formula	space group	system	method	remark	result
monoclinic HfO2	P21/c	Na on Hf's site, net spin 2 μB at charge +1 and 1 μB at charge 0	r²SCAN	the same atoms are lower as another defect; one charge would lose its carrier to a band; such energies were too low in their lab check	classical (Franck-Condon) emission energy for radiative electron capture at charge +1 3.55 eV
unimolecular gas-phase decomposition of Ga(OAc)2 to Ga(OAc) + OAc	-	-	ωB97M-V//ωB97X-D3(BJ)	not checked against measurements	bond dissociation energy at 0 K 2.30 eV
aqueous [Ge(C6H6O7)(OH)2(H2O)]	-	trigonal bipyramidal, singlet, ligand bound by 1 alcohol O and 1 carboxyl O, protonated at carboxyl O ×2; ligand, in any protonation state: citrate	B3LYP-D4/C-PCM with no outer waters	-	bond length from Ge to the ligand's alcohol O 1.801 Å; r(Ge–O_carboxyl) 1.905 Å; length of the Ge–O(H) bond 1.775 Å; r(Ge–O_water) 2.083 Å
the reaction cyclo[CCCHCHCH]* → CCHCHCHC* on Mo/Si-terminated tetragonal MoSi2(110)	-	-	harmonic transition-state theory on r2SCAN+rVV10//rev-vdW-DF2	the same calculation in rev-vdW-DF2 missed its lab check on barriers; a much lower path may exist	log10 of the rate constant of the forward reaction in s⁻¹ at 200 °C -7.3; log10 of the rate constant of the forward reaction in s⁻¹ at 300 °C -3.4; log10 of the rate constant of the forward reaction in s⁻¹ at 400 °C -0.7; lg(k_rev/s⁻¹) at 300 °C -0.8
clean tungsten (110) surface	-	reaction Mo(MeCp)(CO)2(NO) → Mo(MeCp)(CO)(NO)* + CO* (Mo(MeCp)(CO)2(NO) = dicarbonyl(methylcyclopentadienyl)(nitrosyl)molybdenum) at a full inhibitor layer of acetylacetone (enol) (bound by Hacac → C5H7O2* + ½ H2; 2.7 per nm²), in-plane cell area 1.48 nm²	rev-vdW-DF2//r2SCAN+rVV10	not checked against measurements; the top may be a constrained point on the way into the layer	transition-state level, with the zero of energy at the separated reactants 1.96 eV; inhibitor-induced shift in transition-state energy (inhibited minus uninhibited surface, each at its best site) 7.75 eV
a shorted capacitor of polar (Pca21) Hf0.5Zr0.5O2 (001) between W(110) electrodes	-	8 cation planes thick, ordered alloy, bcc W strained to fit the film, abrupt single-domain model, polarization counted from cubic fluorite, with 1 O added for each outermost cation at its top interface, polarized toward the top interface, at the interface that the polarization points toward	r2SCAN+rVV10	not checked against measurements	Hf(film)–W(electrode) contacts per unit interface area 13.9 per nm²; min. contact length (film Hf to electrode W) 3.02 Å; avg. contact length, film Hf to electrode W 3.43 Å
an extra Ru atom in hydrogenated amorphous silicon nitride (SiN:H) with 20% H	-	charge +2, Fermi level at mid-gap, mean over cells' lowest sites	r2SCAN+rVV10 on r2SCAN geometries	not checked against measurements; the glass is a bond-switching model; the glass settled further in some cells	E_sol (ref. bulk Ru) 4.08 eV; E_sol (ref. free Ru atom) -2.59 eV
OH-terminated amorphous Al2O3 (7.2 OH nm⁻²)	-	reaction O-H* + MoCl5 → O-MoCl4* + HCl at a full inhibitor layer of aniline (bound by aniline + OH* → C6H6N* + H2O; 4.5 per nm²), less one molecule per cell,, 1.11 nm² surface unit cell, gas-phase pressure of 10 Pa	transition-state theory on optB88-vdW//r2SCAN+rVV10	not checked against measurements; a surface atom is drawn up, over an unknown barrier; an unconfirmed saddle; one patch of a glass that a learned potential made; the slab has a lower form; with estimated vibrations	log10(net TOF / s⁻¹) at 250 °C, without competing reactions -13.0; log10(net TOF / s⁻¹) at 400 °C, without competing reactions -10.6; log10(net TOF / s⁻¹) at 550 °C, without competing reactions -9.1
near-interface Si dangling bond with three O neighbours in SiO2/Si(001) (model 2)	-	a-SiO2 side of interface 1, d = 2.6 Å	HSE	one site in one model	integrated spin density in charge state -1 0.00 Bohr magnetons; d_min of the Si atom (bond to O, q = -1) 1.717 Å; IAO charge of the Si atom, charge state -1 0.83 e
InGaZnO4 with an amorphous structure	-	O atom (bonded to 2 In and 2 Ga; 2.50 Å from the defect) at interstitial H (charge +1; as a hydroxyl; nearest metals Zn at 2.2 Å, Ga at 2.4 Å, In at 2.7 Å, Ga at 2.8 Å and In at 2.9 Å)	HSE06 on r2SCAN geometries	such values missed their lab check; a learned potential made the glass	nuclear quadrupole coupling constant C_Q of ¹⁷O -3.92 MHz
Zn,O-codoped wurtzite GaN with 8.33% of the cation sites occupied by Zn and 8.33% of the anion sites by O	-	stress-free, one Ga44Zn4N44O4 SQS, homogeneous ferroelectric reversal along the path through the layered-hexagonal nonpolar reference	r²SCAN	the same calculation in r2SCAN+rVV10 missed its lab check; real films switch at far lower fields	intrinsic coercive field from the maximum slope of the switching path, forward 37.4 MV/cm; intrinsic Ec from the steepest slope of the path (backward) 37.7 MV/cm
dissociation of an isolated SeO2Cl molecule into SeOCl and O⁻ upon capture of a free electron	-	-	CCSD(T)//ωB97X-D3(BJ)	not checked against measurements	thermochemical threshold Eth(0 K) 1.05 eV